NaGaSe2 (Pna21), (010) slab; r2SCAN; EA (semi-local DFT): 3.32 eV; semilocal IP: 5.81 eV
NaInO2 (R-3m), (10-14) surface; r²SCAN+rVV10; EA (semi-local DFT): 2.63 eV; semilocal IP: 5.47 eV